Computed values

We ran r2SCAN on Ca2PtAu (space group P21/m) and found that its density of states at the Fermi level is 0.34 per eV per atom.

When Os3AlSi2 (space group P4/mmm) is calculated with r2SCAN, the density of states at the Fermi level is 0.36 per eV per atom.

We ran r2SCAN on tetragonal Sc3AgAu2 (space group P4/mmm, #123) and found that its density of states at the Fermi level is 0.62 per eV per atom.

When orthorhombic Ca2Pt2As (space group Immm, #71) is calculated with r2SCAN, the density of states at the Fermi level is 0.16 per eV per atom.